Calculated properties

[RPBE//rev-vdW-DF2] reaction Ru(CH2CHCH2)2(cod)* → Ru(CH2CHCH2)2* + cod* on Ru(0001) precovered with 7.5 O per nm², 1.59 nm² cell, cod: 1,5-cyclooctadiene (remark: the clean surface's value is doubtful; it binds differently on the clean surface): change in transition-state energy from the clean surface, with both energies relative to the gas = -0.08 eV